Simulation summary

1. rhombohedral Ga1 In1 O6 Sc2 (R3, no. 146): SevenNet-l3i5 (machine-learned potential) lowest optical-branch frequency at the BZ center (negative for an imaginary mode) 152.5 cm⁻¹
2. rhombohedral Ca1 O3 Ti1 (R3m, no. 160): PBE lowest optical-branch frequency at the BZ center (negative for an imaginary mode) 38.35 cm⁻¹, ⟨ε_∞⟩ 5.635, direction-averaged n(0) 2.374, refractive index difference n_e − n_o -0.100 [experimental value: Ca1 O3 Ti1 (Pnma): electronic permittivity 6 (300 K); Ca1 O3 Ti1 (perovskite, Pnma): refractive index 2.34 (mean index), size of the birefringence 0.017 (at 589 nm)]
3. Al1 B1 C1 O1, freestanding sheet: PW91 lowest optical-branch frequency at the BZ center (negative for an imaginary mode) 125.4 cm⁻¹
4. AlCo (R-3m): EAM (force field) (remark: doubtful: it relaxed to a cell whose proportions differ from the given one's by over 8%) lowest optical-branch frequency at the BZ center (negative for an imaginary mode) 136.3 cm⁻¹
5. rhombohedral Al1 Bi2 O6 Sc1 (R3, no. 146): SevenNet-l3i5 (machine-learned potential) lowest optical-branch frequency at the BZ center (negative for an imaginary mode) 76.77 cm⁻¹
6. monoclinic Ag3 In1 Sn1 Zn3 (Pm, no. 6): SevenNet-0 (machine-learned potential) lowest optical-branch frequency at the BZ center (negative for an imaginary mode) 21.15 cm⁻¹
7. trigonal S (P3121, no. 152): MACE-MPA-0 (machine-learned potential) (remark: doubtful: it relaxed to a cell whose proportions differ from the given one's by over 8%) lowest optical-branch frequency at the BZ center (negative for an imaginary mode) 70.06 cm⁻¹
8. tetragonal MgF2, -3.6% biaxial strain in the (001) plane: r2SCAN+D3(BJ) lowest optical-branch frequency at the BZ center (negative for an imaginary mode) 18.02 cm⁻¹, ⟨ε_∞⟩ 1.972, direction-averaged n(0) 1.404, refractive index difference n_e − n_o 0.021 [experimental value: unstrained MgF2 (P42/mnm): refractive index 1.39 (at 633 nm), size of the birefringence 0.012 (single crystal, at 589.3 nm); unstrained MgF2 (rutile, P42/mnm): electronic permittivity 1.9]